First-principles data

β-Si₃N₄(0001) surface with NH₂ and NH densities of 6.0 and 6.0 per nm², after 5.3 HF per nm² were adsorbed, removal of one surface atom as SiF4(g), A = 1.50 nm² per surface cell by HSE06//r²SCAN+rVV10 (remark: not checked against measurements; an upper bound) → energy cost of removal at the easiest site found, with any ligands abstracted from the surface 6.42 eV
hydroxylated monoclinic HfO2(001), with 7.6 bridging OH per nm², then modified (OH replaced by F: 5.7 per nm²), recoil ejection of HfF from the surface, Hf at z_top − 1.16 Å (z_top = highest atom), HfF kicked as one unit along the outward normal with its shared ligands, bonded to the surface via 4 Hf-O, 1 Hf-F and 1 F-Hf, A = 1.06 nm², T = 0 K, 16.4 eV recoil, single trajectory by r²SCAN molecular dynamics (remark: may be off, as the trajectory didn't conserve energy well) → increase in potential energy at t = 13.3 fs 1.89 eV, increase in potential energy at t = 28.3 fs 3.97 eV, increase in potential energy at t = 43.3 fs 5.91 eV, increase in potential energy at t = 62.8 fs 8.53 eV, increase in potential energy at t = 85.3 fs 10.49 eV, increase in potential energy at t = 118.3 fs 10.21 eV
gas-phase ion-pair formation e⁻ + SiCl3(OiPr) → SiCl2(OiPr)⁺ + Cl⁻ + e⁻ by CCSD(T)//ωB97X-D3(BJ) (remark: not checked against measurements) → thermochemical threshold Eth(0 K) 8.34 eV
BH3 adsorbed on Ir(211) precovered with 1.6 acac per nm², 1.82 nm² cell, acac: acetylacetonate by r²SCAN+rVV10//rev-vdW-DF2 (remark: the same calculation in rev-vdW-DF2 missed its lab check on clean surfaces; a bond is so stretched that an adsorbate may be little more than its pieces; an adsorbed state may be short-lived; the layer has a lower arrangement that the search missed; the search may have missed a lower arrangement of the layer; the clean surface was searched harder than the layer; the clean surface's cell may differ in width) → adsorption energy relative to that on the clean surface (positive = destabilized) 0.59 eV